{"formula": "Ti-Rh compound TiRh", "sg": "P-6m2", "case": "(11-20) surface plane, 10.0 Å film", "xc": "revPBE", "electronic DOS in a window of about ±0.2 eV centered on the Fermi energy [states/eV per atom]": 1.270}
{"formula": "Au3In", "sg": "Pmmn", "case": "(100) surface, 4.7 Å film", "xc": "DFT-LDA", "electronic DOS in a window of about ±0.2 eV centered on the Fermi energy [states/eV per atom]": 0.298}
{"formula": "titanium vanadium oxide (TiVO4)", "sg": "Cmmm", "xc": "DFT (PBEsol)", "electronic DOS in a window of about ±0.2 eV centered on the Fermi energy [states/eV per atom]": 0.481, "degree of spin polarisation around EF [%]": 99.51, "max. atomic spin moment ms [Bohr magnetons]": 0.921}
{"formula": "Co2CuAl", "sg": "C2/c", "case": "(001) surface, 8.3 Å film", "xc": "r2SCAN meta-GGA", "electronic DOS in a window of about ±0.2 eV centered on the Fermi energy [states/eV per atom]": 0.584, "degree of spin polarisation around EF [%]": -38.80, "max. atomic spin moment ms [Bohr magnetons]": 1.863}
{"formula": "β-H2CoO2", "case": "sheet, 3 layers", "xc": "rev-vdW-DF2", "electronic DOS in a window of about ±0.2 eV centered on the Fermi energy [states/eV per atom]": 0.895, "degree of spin polarisation around EF [%]": -99.87, "max. atomic spin moment ms [Bohr magnetons]": 2.611}
{"formula": "Pt-Cu compound PtCu", "sg": "C2/m", "case": "(100) surface plane, 6.6 Å film", "xc": "DFT-LDA", "electronic DOS in a window of about ±0.2 eV centered on the Fermi energy [states/eV per atom]": 0.884}
{"formula": "Ta5MoC6", "sg": "C2/m", "case": "(100) surface, 4.7 Å film", "xc": "DFT (PBEsol)", "electronic DOS in a window of about ±0.2 eV centered on the Fermi energy [states/eV per atom]": 0.734}
{"formula": "Mn-Sn compound Mn3Sn", "sg": "P63/mmc", "case": "(0001) surface plane, 8.5 Å film", "xc": "DFT (PBE)", "electronic DOS in a window of about ±0.2 eV centered on the Fermi energy [states/eV per atom]": 1.058, "degree of spin polarisation around EF [%]": -5.55, "max. atomic spin moment ms [Bohr magnetons]": 2.698}
{"formula": "Ba2N", "sg": "R-3m", "case": "(11-20) surface, 3.9 Å film", "xc": "AM05", "electronic DOS in a window of about ±0.2 eV centered on the Fermi energy [states/eV per atom]": 0.287}
{"formula": "rutile molybdenum dioxide (001) surface", "sg": "P42/mnm", "case": "5.4 Å film", "xc": "r²SCAN+rVV10", "electronic DOS in a window of about ±0.2 eV centered on the Fermi energy [states/eV per atom]": 0.258}
{"formula": "Hg-In compound HgIn", "sg": "R-3m", "case": "(11-20) surface plane, 7.4 Å film", "xc": "PBE+D3", "electronic DOS in a window of about ±0.2 eV centered on the Fermi energy [states/eV per atom]": 0.473}
{"formula": "Co-Ni-Al compound CoNiAl2", "sg": "Pmm2", "case": "(110) surface plane, 4.3 Å film", "xc": "DFT (PBE)", "electronic DOS in a window of about ±0.2 eV centered on the Fermi energy [states/eV per atom]": 0.914}